Calculations on monoclinic Sc5GeTe5 in C2/m with r2SCAN+rVV10 yield a plasma frequency of 2.51 eV, a rms Fermi velocity of 4.85 ×10⁵ m/s, a resistivity times mean free path of 38.8 ×10⁻¹⁶ Ω m², a lowest plasma frequency of 2.34 eV, a highest plasma frequency of 2.81 eV and a resistivity times mean free path along best axis of 32.1 ×10⁻¹⁶ Ω m². Calculations on orthorhombic RhPtGa3 in Immm with DFT (r2SCAN) yield a states at Fermi level with spin-orbit coupling of 0.30 per eV per atom. With DFT (r2SCAN), we obtain for tetragonal In2GaSn in P4/mmm a states at the Fermi level per eV per atom of its element (In 5s) of 0.14, a states at the Fermi level per eV per atom of its element (In 5p) of 0.27, a states at the Fermi level per eV per atom of its element (Ga 4s) of 0.11, a states at the Fermi level per eV per atom of its element (Ga 4p) of 0.31, a states at the Fermi level per eV per atom of its element (Sn 5s) of 0.079 and a states at the Fermi level per eV per atom of its element (Sn 5p) of 0.43. With hybrid DFT (HSE06), we obtain for monoclinic Ca2AgMnCl8 in P2/m a computed gap of one spin of 5.47 eV.